First-principles data

Q: What does r2SCAN give for FeSc2S4 [Fd-3m]?
A: The mean voltage with Li down to 0.05 V is 0.79 V, the capacity for Li down to 0.05 V is 783 mAh/g and the change of volume with Li down to 0.05 V is 68 %.